Formula & Symmetry & Case & Method & Remark & In 3d binding energy shift with respect to the corresponding site in the pristine bulk [eV] & In 3d BE shift referenced to the mean over In sites in the pristine host [eV] \\
\hline
monoclinic InGaZnO4 (indium gallium zinc oxide) & P2/m & V_{O} center, Ga and Zn ordered in rows, charge +2, on the O site with 1 Ga at 1.94 Å and 3 In at 2.21 to 2.23 Å, atom: In with 5 O at 2.10 to 2.21 Å, 2.4 Å from the defect & HSE06 ΔSCF on r2SCAN geometries & such values missed their lab check, which had only other elements & 0.99 & 1.01 \\